DFT results

At the r²SCAN level, ZrO(SO4) (zirconyl sulphate) in Pnma shows a principal EFG component Vzz at the Zr site of 6.60 ×10²¹ V/m², an electric field gradient asymmetry η at the zirconium nucleus of 0.27, a Zr NQCC (absolute value) of 28.1 MHz, a max. NQR freq. (Zr) of 8.31 MHz, a principal EFG component Vzz at the S site of -1.04 ×10²¹ V/m² and an electric field gradient asymmetry η at the sulfur nucleus of 0.94.